According to DFT (PBEsol), Cs2VOF5 [I4mm] has a formation energy of -2.9 eV/atom.
According to DFT (PBEsol), Ba2Y2Ag2S2Te3Se [Cm] has a formation energy of -1.5 eV/atom.
At the PET-MAD-S 1.6 (machine-learned potential) level, In3Ga2AlSb6 [P3m1] shows a formation energy of -0.2 eV/atom.
According to AM05+SOC, Y2LaSi6 [P6/mmm] (remark: doubtful: it includes the strain energy of another functional's geometry) has a formation energy of -0.7 eV/atom.
At the SCAN+rVV10 level, HfTa2Nb3C6 [P4mm] (remark: doubtful: it includes the strain energy of another functional's geometry) shows a formation energy of -0.7 eV/atom.
According to DFT (LDA), Cs2MgBr4 [I4/mmm] (remark: doubtful: it includes the strain energy of another functional's geometry) has a formation energy of -2.0 eV/atom.
At the TM level, TaRu2Co [P4/mmm] shows a formation energy of -0.2 eV/atom.
According to DFT (LDA), AlMoSiN [P63mc] (remark: doubtful: it includes the strain energy of another functional's geometry) has a formation energy of -0.3 eV/atom.
According to DFT (r2SCAN), Ti4TaIr3 [I4/mmm] has a formation energy of -0.8 eV/atom.
According to hybrid DFT (HSE06), Ta3CN2 [Ima2] (remark: doubtful: it includes the strain energy of another functional's geometry) has a formation energy of -1.0 eV/atom.
According to hybrid DFT (HSE06), α-quartz silicon(IV) oxide (remark: doubtful: it includes the strain energy of another functional's geometry) has a formation energy of -3.0 eV/atom. In the lab, it shows a formation enthalpy of -910.6 kJ/mol (low-quartz, 298 K).
According to r²SCAN+rVV10, YIn3O6 [R3] has a formation energy of -2.4 eV/atom.
At the SCAN level, InGaI6 [C2] (remark: doubtful: it includes the strain energy of another functional's geometry) shows a formation energy of -0.7 eV/atom.
According to hybrid DFT (HSE06), BaCaCu4Si4N2 [Cmmm] has a formation energy of -0.4 eV/atom.
According to hybrid DFT (HSE06), Ga3AlN4 [R3m] has a formation energy of -0.8 eV/atom.
At the RPA@r²SCAN level, Ba2BiSbO6 [R-3] shows a formation energy of -2.3 eV/atom.
According to DFT (PBEsol), Sc4Si3Ge [Cm] has a formation energy of -0.9 eV/atom.
At the r²SCAN+rVV10 level, PtNi2Al [I-4m2] (remark: doubtful: it includes the strain energy of another functional's geometry) shows a formation energy of -0.6 eV/atom.
At the PET-OMat-S (machine-learned potential) level, NiPt3Cu8 [P-3m1] shows a formation energy of -0.1 eV/atom.
According to DFT (LDA), Sc4InSnC2 [P-6m2] (remark: doubtful: it includes the strain energy of another functional's geometry) has a formation energy of -0.7 eV/atom.
At the TM level, LiIn2SbTe2 [I-4m2] shows a formation energy of -0.4 eV/atom.
At the DFT (r2SCAN) level, ScNiAl [P-62m] shows a formation energy of -0.7 eV/atom.
According to hybrid DFT (HSE06), ScMoSnN [P-3m1] has a formation energy of -0.7 eV/atom.
According to OFR2, CaAg3B [P-6m2] (remark: doubtful: it includes the strain energy of another functional's geometry) has a formation energy of 0.2 eV/atom.
At the DFT (PBEsol) level, ZnPtO3 [R3c] shows a formation energy of -0.9 eV/atom.
At the hybrid DFT (HSE06) level, Al4BAs3Sb2 [R3m] shows a formation energy of -0.2 eV/atom.
According to hybrid DFT (HSE06), MnCo2CuN [P4/mmm] has a formation energy of -0.2 eV/atom.
According to PET-OMAD-S (machine-learned potential), SrZn2Ga [R-3m] has a formation energy of -0.2 eV/atom.
At the mBEEF level, Mg5Zn [P-6m2] shows a formation energy of 0.0 eV/atom.
According to DFT (r2SCAN), LaPtP [P63/mmc] has a formation energy of -1.6 eV/atom.
According to DFT (r2SCAN), WRe2O8 [P-3m1] (remark: doubtful: it includes the strain energy of another functional's geometry) has a formation energy of -1.7 eV/atom.
According to DFT (r2SCAN), chalcopyrite magnesium silicon diphosphide [I-42d] has a formation energy of -0.5 eV/atom.